r²SCAN+rVV10 run on ordered GeSe0.75S0.25 [P-1, No. 2], Ba substitutional on Ge, ordered alloy, Wyckoff position 2i with 1 S and 2 Se neighbors at an average distance of 2.53 Å finished: nearest-neighbour distance d_NN of Ba (neighbour: S), charge 0 = 3.11 angstrom, Ba displacement from the ideal lattice site, charge state 0 = 0.60 angstrom